Computed values

r2SCAN+rVV10 run on orthorhombic Ba₂ZnSb₂ (Ibam) finished: lowest zone-center optical phonon frequency = 58 cm-1, highest Γ-point phonon frequency including LO–TO splitting = 171 cm-1, mean infrared-active phonon frequency = 99 cm-1
r2SCAN+rVV10 run on rhombohedral RbBiS₂ (R3̄m) finished: lowest zone-center optical phonon frequency = 51 cm-1, highest Γ-point phonon frequency including LO–TO splitting = 269 cm-1
r2SCAN+D4 run on triclinic As₂Te₃O₁₁ (P1̄) finished: lowest zone-center optical phonon frequency = 55 cm-1, highest Γ-point phonon frequency including LO–TO splitting = 894 cm-1, smallest eigenvalue of the total (electronic + ionic) static dielectric tensor = 4.55
r2SCAN+rVV10 run on monoclinic MgAlF₅ (C2/c) finished: lowest zone-center optical phonon frequency = 62 cm-1, highest Γ-point phonon frequency including LO–TO splitting = 846 cm-1
r2SCAN+D4 run on alpha-hafnium nitride iodide finished: lowest zone-center optical phonon frequency = 42 cm-1, highest Γ-point phonon frequency including LO–TO splitting = 669 cm-1
r2SCAN+rVV10 run on orthorhombic NaAuS (Cmcm) finished: lowest zone-center optical phonon frequency = 42 cm-1, highest Γ-point phonon frequency including LO–TO splitting = 358 cm-1
r2SCAN+rVV10 run on K8Li5Be7AlF30 (Pmm2) finished: lowest zone-center optical phonon frequency = 66 cm-1, highest Γ-point phonon frequency including LO–TO splitting = 953 cm-1
r2SCAN+rVV10 run on NaTlAl2Te4 (I422) finished: lowest zone-center optical phonon frequency = 32 cm-1, highest Γ-point phonon frequency including LO–TO splitting = 343 cm-1, mean infrared-active phonon frequency = 48 cm-1